When an N atom (bonded to 2 C and Si; one of 2 alike) of intact adsorbed SiH(NMe2)3 on bare GaAs(110) surface (coverage = 0.74/nm2) is calculated with PBEsol ΔSCF on r²SCAN+rVV10 geometries (remark: its lab check passed, but had no case like this), the core-level N 1s binding energy (from the vacuum level of the adsorbate-free surface, calibrated to one measured line) is 404.09 eV.